First-principles data

With DFT (r2SCAN), we obtain for the Ga(Sb)–H(i) center in gallium antimonide (charge -1, Cs but nearly C3v symmetry, atom: the defect's H, with 2 Ga as neighbours) a bond angle Ga-H-Ga of 177 degrees.